[DFT-r2SCAN] TiPdSi2 (space group #26), -1% (100) biaxial strain: electronic DOS in a window of about ±0.2 eV centered on the Fermi energy = 0.381 states/eV per atom